DFT results

| Crystal | System | Theory | Remark | Result |
|---|---|---|---|---|
| polar orthorhombic (Pca21) Hf0.5Zr0.5O2 with Ge on 3.12% of the cation sites and uncompensated vacancies on 1.56% of the O sites | stress-free, one quasi-random Zr16Hf15GeO63 cell | r²SCAN+rVV10 | - | effective coordination number around Ge 3.5; mean interatomic distance from Ge to its bonded neighbors 2.024 Å; effective coordination number around Hf 6.7; mean interatomic distance from Hf to its bonded neighbors 2.128 Å; effective coordination number around Zr 6.7; mean interatomic distance from Zr to its bonded neighbors 2.143 Å |
| rutile TiO2–GeO2 with (100) superlattice ordering | 1 and 1 cation planes in turn, stress-free, space group Cmmm | r²SCAN+rVV10 | not checked against measurements | effective number of nearest neighbors around Ge 6; largest deviation of Ge from its ideal lattice site 0.00 Å; largest deviation of O from its ideal lattice site 0.03 Å |
| antipolar orthorhombic (Pbca) ZrO2 with Ge on 6.25% of the cation sites | clamped to the polar phase's (001) plane at -2% biaxial strain, in its own lowest orientation, one quasi-random Zr30Ge2O64 cell | r²SCAN+rVV10 | - | effective coordination number around Ge 5.8; mean interatomic distance from Ge to its bonded neighbors 1.939 Å; effective coordination number around Zr 6.8; mean interatomic distance from Zr to its bonded neighbors 2.136 Å; effective coordination number around O 3.3; mean interatomic distance from O to its bonded neighbors 2.117 Å |
| ZrO2, tetragonal, S.G. P42/nmc, 18.8% of cation sites occupied by Ge | stress-free, one quasi-random Zr26Ge6O64 cell | r²SCAN+rVV10 | - | effective coordination number around Ge 4.5; mean interatomic distance from Ge to its bonded neighbors 1.836 Å; effective coordination number around Zr 6.4; mean interatomic distance from Zr to its bonded neighbors 2.133 Å; effective coordination number around O 2.7; mean interatomic distance from O to its bonded neighbors 2.042 Å |
| m-phase Hf0.5Zr0.5O2 (P21/c) with a germanium content of 6.25% of all cations | clamped to the polar phase's (111) plane at -1% biaxial strain, in its own lowest orientation, one quasi-random Hf15Zr15Ge2O64 cell | r²SCAN+rVV10 | the monoclinic phase is strongly distorted | effective coordination number around Ge 5.5; mean interatomic distance from Ge to its bonded neighbors 1.911 Å; effective coordination number around Hf 6.3; mean interatomic distance from Hf to its bonded neighbors 2.115 Å; effective coordination number around Zr 6.2; mean interatomic distance from Zr to its bonded neighbors 2.118 Å |
| anatase TiO2 with 2 Ge for Ti in 8 formula units | one quasi-random cell, stress-free, space group C2/m | r²SCAN+rVV10 | not checked against measurements | effective number of nearest neighbors around Ge 6; largest deviation of Ge from its ideal lattice site 0.05 Å; largest deviation of O from its ideal lattice site 0.10 Å |
| Pca2_1 ZrO2:Ge with 6.25% Ge on the cation sublattice and 3.12% uncompensated O vacancies on the O sublattice | stress-free, one quasi-random Zr30Ge2O62 cell | r²SCAN+rVV10 | - | effective coordination number around Ge 2.7; mean interatomic distance from Ge to its bonded neighbors 1.944 Å; effective coordination number around Zr 6.5; mean interatomic distance from Zr to its bonded neighbors 2.138 Å; effective coordination number around O 3.3; mean interatomic distance from O to its bonded neighbors 2.130 Å |
| polar orthorhombic (Pca21) Hf0.5Zr0.5O2 with Gd on 6.25% of the cation sites, Ge on 3.12% of the cation sites and compensating vacancies on 1.56% of the O sites | stress-free, one quasi-random Zr15Hf14Gd2GeO63 cell | r²SCAN+rVV10 | - | effective coordination number around Ge 4.0; mean interatomic distance from Ge to its bonded neighbors 1.809 Å; effective coordination number around O 3.2; mean interatomic distance from O to its bonded neighbors 2.121 Å |